Computed values

Q: What does DFT (PBE) give for trigonal AlGa$_{2}$As$_{3}$ (No. 156) (-2.4% biaxial strain in the (10-10) plane, other dimensions held)?
A: The softest optical mode frequency at q = 0 (negative if unstable) is 51.51 cm⁻¹.

Q: What does DFT (PBEsol) give for In2Pd3Ge (R-3m) (on the lattice of Ca2Pd3Ge)?
A: The electronic density of states near the Fermi level (within about 0.2 eV) is 0.547 states/eV per atom.

As measured, GaP (zincblende, F-43m) at ambient pressure has a static permittivity of 11.1 (298 K).
Task: estimate the DFT-LDA result for rhombohedral GaP (No. 166) (at 8 GPa).
Answer: ε(0) 12.8

Q: What does PET-MAD-S 1.6 (machine-learned potential) give for rock-salt HfC (No. 225) (+1% uniaxial strain along [001])?
A: The V/N is 12.6 Å³/atom.